Mg6CoNi2 (P2) by DFT-LDA => magnetization M 0.00 μB per atom
B2 RhFe (Pm$\bar{3}$m) by SCAN => magnetization M 2.19 μB per atom; vs experiment: saturation moment per atom 1.85 μB (CsCl-type, polycrystal, 52.0 at.% Rh; high-temperature ferromagnetic phase, extrapolated to 0 K, magnetization)
B1 CrN by DFT (PBEsol) (remark: not the ground state) => magnetization M 1.17 μB per atom
CsMnTiF$_7$ (Cmcm) by DFT (r2SCAN) => magnetization M 0.50 μB per atom
CoFe (Cmmm), external pressure of 8 GPa by WC => magnetization M 2.08 μB per atom; vs experiment: CoFe (ordered CsCl type, Pm-3m) at ambient pressure: saturation moment per atom 2.5 μB (298 K, atomically ordered, approximate value)
TaVO4 (P2/m) by hybrid DFT (HSE06) (remark: not the ground state) => magnetization M 0.00 μB per atom
CuF$_2$ (Pbca), ε_[100] = +0.5%, uniaxial by r2SCAN+D3(BJ) => magnetization M 0.00 μB per atom
FeMoPSb (P3m1) by DFT (PBEsol) => magnetization M 0.26 μB per atom
FeCoB2 (Amm2), +1.5% shear strain between [001] and [100] by DFT (PBE) => magnetization M 0.20 μB per atom
VTa2NbS8 (Pmmm), -1% biaxial strain in the (001) plane by RPBE => magnetization M 0.12 μB per atom
Sr$_3$FeSi$_5$O$_{14}$ (P1) by DFT (r2SCAN) => magnetization M 0.17 μB per atom
Co$_4$GeBi (P$\bar{6}$m2) by DFT (PBE) => magnetization M 0.34 μB per atom